First-principles data

formula	space group	case	method	remark	binding energy of the solute–vacancy pair (positive values mean binding) [eV]
TaB2	P6/mmm	zirconium diffusion by exchange with a vacancy, substituting for Ta, as a complex with a vacant Ta site	RPBE on r2SCAN geometries	not checked against measurements	0.00